First-principles data

- disordered fcc Cu0.917Ti0.083 alloy: DFT-r2SCAN (remark: this method probably overstates the magnetism) mean Bader charge per Cu atom -0.12 e, mean Bader charge per Ti atom 1.34 e
- disordered fcc Cu0.917Ga0.083 alloy: DFT-r2SCAN mean Bader charge per Cu atom -0.02 e, mean Bader charge per Ga atom 0.25 e